r2SCAN meta-GGA gives the (11-5) surface of Y3Zn2Al2Ge4As [P2/m] a surface formation energy of 0.90 J/m^2.

r2SCAN meta-GGA predicts that the (113) surface plane of iron iridium boride Fe$_5$IrB$_2$ [Amm2, #38] has a surface formation energy of 2.58 J/m^2.

vdW-DF-cx gives ZrTiS6 [Pm] a ΔE$_f$ of -1.20 eV/atom.

r2SCAN+U predicts that the lutetium copper indium oxide LuCu$_3$In$_2$O$_6$ [C2/m, #12] has a total magnetic moment per atom of 0.00 μB/atom.

r2SCAN meta-GGA predicts that orthorhombic lithium superoxide has a total magnetic moment per atom of 0.00 μB/atom.

r2SCAN+U predicts that BaCu14O8 [C2/c] has a calculated band gap of 1.29 eV.

HSE06+D3 predicts that the hafnium tin sulfide HfSn$_2$S$_6$ [P$\bar{3}$1m, #162] has a ΔE$_f$ of -0.87 eV/atom.

r2SCAN meta-GGA predicts that Cu7Ge [Pmn21] has an rms electron velocity at the Fermi level of 7.66 10⁵ m/s, a plasma frequency along the a axis of 5.38 eV, a plasma frequency along the b axis of 5.42 eV and a ħω_p,c of 5.72 eV.